1. [MoO$_{3}$(O$_{2}$)]²⁻ dissolved in water, roughly trigonal bipyramidal, singlet, ligand bound by 2 O; ligand, in any protonation state: peroxide: ωB97M-V/SMD//B3LYP-D4 with no outer waters lowest Wiberg bond order from Mo to the ligand's O 0.49, highest Wiberg bond order from Mo to the ligand's O 0.57, min. WBI(Mo=O) 1.35, highest Mo–oxo Wiberg bond order 1.42